Computed values

PbCdTeO6 (P312) by MS-B86bl -> DOS within ~0.2 eV of E_F 0.294 states/eV per atom
Hf3S5Te (P31m) by vdW-DF-cx -> average volume per atom 23.7 Å3/atom